According to PET-OMat (a learned potential that was trained on PBE), at its own relaxed structure and not DFT's, C15 CaAl2 (Fd-3m, cubic) has a formation energy of -0.3 eV per atom. In the lab, it shows a formation enthalpy of -100 kJ/mol.
At the DFT-PBEsol level, EuCd2P2 (P-3m1) shows a spin moment of Eu of 6.73 μB.